First-principles data

supported Al_5 cluster on bare RuAl(110), lowest in energy among the heaped or upright isomers by PBEsol → smallest Al-Al separation within the cluster 2.54 angstrom, distance to the nearest surface Ru atom 2.38 angstrom, total Bader charge of the cluster 3.58 e, μ_spin(cluster), Hirshfeld 0.0 μB, cluster adhesion energy referenced to the unrelaxed gas-phase cluster in its supported shape (positive means bound) 13.43 eV